{"formula": "amorphous InGaZnO4 with a low mass density of 4.75 g cm⁻³", "case": "O atom (bonded to 2 In, 1 Ga and 1 Zn at 1.91 to 2.60 Å), defect-free, quenched sample 7", "xc": "LAK on r2SCAN geometries", "remark": "such values missed their lab check; a learned potential made the glass", "quadrupole coupling C_Q of ¹⁷O [MHz]": 4.82}